crystal; case; functional; remark; result
Cp adsorbed on Si-terminated MnP-type RhSi(011) (axes b < a < c) precovered with 12.6 Si per nm²; surface cell area 1.58 nm²; RPBE//rev-vdW-DF2; "the same calculation in rev-vdW-DF2 missed its lab check on clean surfaces; the search may have missed a lower arrangement of the layer"; "formation energy (against CH4(g) and H2(g)) 6.67 eV; change in adsorption energy from the clean surface (positive if weaker) 0.22 eV"
interstitial H near the a-Al2O3/a-SiO2 interface; depth of 1.5 Å in amorphous Al2O3 from interface 1, 1 O neighbor(s) in charge state +1, 2 Al neighbor(s) in charge state -1, EF = E_VBM of a-Al2O3, referenced to molecular H2; HSE06; "one site in one model; the H stays a proton, with its electrons on the stack's own atoms; not checked against measurements"; formation energy (charge 0) 2.24 eV